Simulation summary

- β-Si3N4 (space group P63/m), (0001) surface, 4.4 Å film: r²SCAN valence band maximum below the vacuum level 5.99 eV
- Al2O3 (space group R3m), (11-20) surface, 10.6 Å film: GGA-PBE valence band maximum below the vacuum level 6.57 eV
- AgLiCl$_2$ (space group R$\bar{3}$m), (10$\bar{1}$0) surface plane, 6.4-Å-thick slab: LDA valence band maximum below the vacuum level 6.16 eV
- SrCd$_2$P$_2$ (space group P$\bar{3}$m1), (0001) surface plane, 7.3-Å-thick slab: WC valence band maximum below the vacuum level 4.28 eV
- Si2CGe (space group P3m1), (11-20) surface, 3.4 Å film: GGA-PBE valence band maximum below the vacuum level 4.82 eV
- K$_4$ZnP$_2$ (space group R$\bar{3}$m), (11$\bar{2}$0) surface plane, 13.9-Å-thick slab: r²SCAN valence band maximum below the vacuum level 2.81 eV
- GaAlO$_3$ (space group R$\bar{3}$), (11$\bar{2}$0) surface plane, 4.9-Å-thick slab: r²SCAN valence band maximum below the vacuum level 7.04 eV
- lithium iodide (space group Fm$\bar{3}$m), (001) surface plane, 11.8-Å-thick slab: GGA-PBEsol valence band maximum below the vacuum level 6.04 eV [measured: LiI (Fm-3m): ionisation energy 7.3 eV (photoemission threshold)]
- ScInN$_2$ (space group P4/mmm), (110) surface plane, 9.1-Å-thick slab: GGA-PBE valence band maximum below the vacuum level 3.78 eV
- SnGeSb$_4$Te$_8$ (space group Cm), two-dimensional (2D) nanosheet, 1-layer slab: GGA-PBEsol (remark: doubtful) valence band maximum below the vacuum level 4.42 eV
- wurtzite magnesium selenide, (11$\bar{2}$0) surface plane, 10.6-Å-thick slab: PBE+D3(BJ) valence band maximum below the vacuum level 6.19 eV
- HfSSe (space group P2/m), two-dimensional (2D) nanosheet, 2 layers thick: optB88-vdW valence band maximum below the vacuum level 6.10 eV